| Formula | System | Theory | r(F-B) [angstrom] | Height relative to the topmost heavy atom of the surface before adsorption [angstrom] |
|---|---|---|---|---|
| bare MgO(100) | F atom (bonded to B) of intact adsorbed BF3, coverage 0.71 per nm² | r2SCAN+rVV10 | 1.38 | 2.3 |